Calculated properties

## Li3Tl (space group Fm-3m)
SOGGA results
remark: without LO-TO splitting
highest zone-center phonon: 357 cm⁻¹

## TaPdAl (space group I4mm)
GGA-PBEsol results
volume: 15.2 Å³ per atom

## MgPb2I6 (space group C2/m), +1.5% axial strain in the [010] direction
rVV10 results
calculated band gap: 2.27 eV

## MnCo3Al2 (space group P4/mmm)
GGA-PBEsol results
volume: 11.2 Å³ per atom